First-principles data

| Formula | Theory | Hf-N bond length in the transition state (breaking bond) [Å] | Transition-state imaginary-mode wavenumber with immobile slab atoms, sign dropped [cm^-1] | Q_ads^TS (Bader, net) [e] | ZPE correction to Ea,fwd [eV] |
|---|---|---|---|---|---|
| reaction Hf(cyclo[CCHCHCHCH])(NH)* → Hf(cyclo[CCHCHCHCH])* + NH* on Hf/N-terminated HfN(100) | rev-vdW-DF2 | 3.28 | 43 | -1.14 | -0.01 |